Task: estimate the PBEsol on r²SCAN geometries result for an extra Si atom in amorphous Ta2N (relaxed from the largest voids, mean over sites) (remark: not checked against measurements; a learned potential made the glass; the glass settled further at some sites; an estimate, as the glass settled further at some sites).
Answer: solution energy with respect to elemental bulk Si -0.61 eV

Q: What does r²SCAN+rVV10 on r²SCAN geometries give for a single interstitial Mg atom in a-SiOCN:H with 11% H (charge +2, Fermi level at the gap centre, ⟨lowest-energy site⟩ averaged over the simulation cells) (remark: not checked against measurements; the glass is a bond-switching model)?
A: The solution energy with respect to elemental bulk Mg is 0.41 eV and the E_sol vs. isolated Mg atom is -1.40 eV.

Task: estimate the PBEsol on r²SCAN geometries result for the Rh_Ta defect in TaSi₂ in P6₂22, No. 180 (remark: not checked against measurements).
Answer: Rh impurity formation energy, referenced to bulk Rh and bulk Ta 0.91 eV

Q: What does RPBE on r²SCAN geometries give for Si on Os's site in OsAl in Pm-3m (rich limits set by the pure elements or spontaneous vacancies, ignoring other compounds) (remark: not checked against measurements)?
A: The defect formation energy of dissolved Si, Os-rich chemical potentials, bulk Si reference is 0.70 eV and the defect formation energy of dissolved Si, Al-rich chemical potentials, bulk Si reference is -0.02 eV.

Task: estimate the PBEsol on r²SCAN geometries result for low-density a-SiO₂ with one extra Mo atom (charge +2, Fermi level at the gap centre, ⟨lowest-energy site⟩ averaged over the simulation cells) (remark: not checked against measurements; the glass is a bond-switching model).
Answer: solution energy with respect to elemental bulk Mo 6.17 eV and E_sol vs. isolated Mo atom -0.95 eV

Task: estimate the r²SCAN result for interstitial Mn in Zr in P63/mmc (remark: not checked against measurements).
Answer: Mn defect formation energy (reference: elemental bulk Mn) 1.77 eV

Task: estimate the r²SCAN result for the Nbᵢ defect in ZrN in Fm3̄m, No. 225 (remark: not checked against measurements).
Answer: Nb defect formation energy (reference: elemental bulk Nb) 10.24 eV

Q: What does r²SCAN give for the Y_Ti defect in TiSi in Pnma, No. 62 (chemical potentials bounded by the elemental phases or spontaneous vacancy formation, competing compounds not considered) (remark: not checked against measurements)?
A: The defect formation energy of dissolved Y, Ti-rich chemical potentials, bulk Y reference is 1.21 eV and the defect formation energy of dissolved Y, Si-rich chemical potentials, bulk Y reference is -0.40 eV.

Task: estimate the r²SCAN result for interstitial Pd in Hf in P63/mmc (remark: not checked against measurements).
Answer: Pd defect formation energy (reference: elemental bulk Pd) 1.77 eV

Q: What does r²SCAN+rVV10 on rescaled r²SCAN geometries give for sulfur trapped by the gold vacancy in AuAl₂ in Fm3̄m, No. 225 (sulfur absorbed from gaseous S₂ at a site bordered by 8 Al, counting the cost of creating the vacancy by moving one Au to its elemental phase) (remark: not checked against measurements)?
A: The solution energy without ZPE correction is 0.55 eV and the impurity solution energy after r2SCAN zero-point correction is 0.54 eV.

Q: What does r²SCAN give for an extra Al atom in amorphous GeSe (charge +3, Fermi level at mid-gap, mean over cells' lowest sites) (remark: not checked against measurements; a learned potential made the glass)?
A: The solution energy with respect to elemental bulk Al is -0.09 eV and the E_sol vs. isolated Al atom is -3.68 eV.

Q: What does r²SCAN+rVV10 on rescaled r²SCAN geometries give for interstitial F in Ti2AlN in P63/mmc (most stable site, F next to 3 Al and 2 Ti, F taken from F2 gas) (remark: not checked against measurements)?
A: The solution energy without ZPE correction is -2.77 eV and the impurity solution energy after r2SCAN zero-point correction is -2.75 eV.

Q: What does r²SCAN+rVV10 give for one Ne atom in amorphous-phase ZnSnO₃ (min.-energy site, 1 cell, d(center–nearest atom) = 2.23 Å in pristine glass, min. contact d(Ne···O) = 2.47 Å) (remark: not checked against measurements; a learned potential made the glass; a lower site may be missing)?
A: The E(host + dissolved gas) − E(host) − E(free gas) is 0.53 eV and the E_sol(with ZPE) − E_sol(without ZPE) is 0.04 eV.

Task: estimate the rev-vdW-DF2 on r²SCAN+rVV10 geometries result for one He atom in amorphous-phase Y₂Si₂O₇ (min.-energy site, 1 cell, d(center–nearest atom) = 2.51 Å in pristine glass, min. contact d(He···O) = 2.54 Å) (remark: not checked against measurements; a learned potential made the glass).
Answer: E(host + dissolved gas) − E(host) − E(free gas) 0.08 eV

Q: What does PBEsol on r²SCAN geometries give for Ge on Si's site in Ti5Si3 in P63/mcm (remark: not checked against measurements)?
A: The Ge impurity formation energy, referenced to bulk Ge and bulk Si is 0.17 eV.

Q: What does DD-PBE0 on r²SCAN geometries give for a-C:H (36% H) containing one added Co atom (charge -1, Fermi level at the gap centre, ⟨lowest-energy site⟩ averaged over the simulation cells) (remark: not checked against measurements; the glass is a bond-switching model; the glass settled further in some cells; an electronic state is unsure)?
A: The E_sol vs. isolated Co atom is -0.87 eV.